Y2Ir3Ge5 (Ibam) (r2SCAN structure, axes c < a < b) was studied in LAK, where its mean Fermi velocity equals 4.09 ×10⁵ m/s. Within HSE06, L12 TaRh3 (Pm-3m, #221) (relaxed using the r2SCAN functional) is found to have a mean Fermi velocity of 7.77 ×10⁵ m/s. Within HSE06, MgAg2Cd (Fm-3m, #225) (relaxed using the r2SCAN functional) is found to have a mean Fermi velocity of 16.0 ×10⁵ m/s. Within HSE06, inverse perovskite Ba3PbO (Pm-3m, #221) (relaxed using the r2SCAN functional) (remark: without dispersion, so weakly bound layers or chains may lie too far apart; its Fermi surface is small, so slight doping could change this greatly; it has a gap, or nearly one, in some functional, so may be no metal) is found to have a mean Fermi velocity of 5.71 ×10⁵ m/s. ZrGe2 (Cmcm, #63) (r2SCAN-optimized geometry with lattice parameters c < a < b) was studied in LAK, where its mean Fermi velocity equals 6.59 ×10⁵ m/s. Within r2SCAN, beta′-AgZn (Pm-3m, #221) (relaxed using the r2SCAN functional) is found to have a mean Fermi velocity of 15.5 ×10⁵ m/s. Within HSE06, B20 PdGa (relaxed using the r2SCAN functional) is found to have a mean Fermi velocity of 8.46 ×10⁵ m/s. Ta (Im-3m, #229) (relaxed using the r2SCAN functional) was studied in HSE06, where its mean Fermi velocity equals 7.82 ×10⁵ m/s. Within HSE06, La2Cu2In (P4/mbm, #127) (relaxed using the r2SCAN functional) is found to have a mean Fermi velocity of 4.58 ×10⁵ m/s. MoAl5 (P6322) (r2SCAN structure) was studied in r2SCAN, where its mean Fermi velocity equals 7.45 ×10⁵ m/s. Within r2SCAN+SOC, Li2AgSn2 (I4_1/amd, #141) (relaxed using the r2SCAN functional) is found to have a mean Fermi velocity of 8.83 ×10⁵ m/s. pyrite-type PtBi2 (Pa-3) (r2SCAN structure) was studied in PBEsol (remark: without dispersion, so weakly bound layers or chains may lie too far apart), where its mean Fermi velocity equals 6.70 ×10⁵ m/s. ZrPd2 (I4/mmm) (r2SCAN structure) was studied in HSE06 (remark: the lattice has imaginary phonons at 295 K in one or more functionals), where its mean Fermi velocity equals 6.08 ×10⁵ m/s. Y3Ni6Al2 (Im-3m, #229) (relaxed using the r2SCAN functional) was studied in LAK, where its mean Fermi velocity equals 2.78 ×10⁵ m/s. Within LAK, Pt5AgSi (P4/mmm, #123) (relaxed using the r2SCAN functional) is found to have a mean Fermi velocity of 6.30 ×10⁵ m/s. Within r2SCAN+SOC, Ca6Ag16N (Im-3m, #229) (relaxed using the r2SCAN functional) is found to have a mean Fermi velocity of 5.52 ×10⁵ m/s. Within r2SCAN+SOC, CaAgBi (P6_3/mmc, #194) (relaxed using the r2SCAN functional) (remark: without dispersion, so weakly bound layers or chains may lie too far apart; its Fermi surface is small, so slight doping could change this greatly) is found to have a mean Fermi velocity of 4.60 ×10⁵ m/s. Lu2AlSi2 (Immm, #71) (relaxed using the r2SCAN functional, a the shortest axis and c the longest) was studied in r2SCAN, where its mean Fermi velocity equals 6.28 ×10⁵ m/s. ZrRu2 (P63/mmc) (r2SCAN structure) was studied in LAK, where its mean Fermi velocity equals 2.60 ×10⁵ m/s. Within r2SCAN+SOC, L21 Pd2HfAl (relaxed using the r2SCAN functional) (remark: the lattice has imaginary phonons at 295 K in one or more functionals) is found to have a mean Fermi velocity of 5.32 ×10⁵ m/s. NaAuIn2 (Cmcm, #63) (at the r2SCAN equilibrium geometry, lattice constants ordered a < c < b) was studied in r2SCAN+SOC, where its mean Fermi velocity equals 8.41 ×10⁵ m/s. Within PBEsol, LiPtIn2 (Fm-3m, #225) (relaxed using the r2SCAN functional) is found to have a mean Fermi velocity of 11.8 ×10⁵ m/s. Within LAK, Mg2Ir5SiB2 (P4/mbm, #127) (relaxed using the r2SCAN functional) is found to have a mean Fermi velocity of 8.60 ×10⁵ m/s. Within PBEsol, hexagonal CuSe (relaxed using the r2SCAN functional) is found to have a mean Fermi velocity of 5.27 ×10⁵ m/s.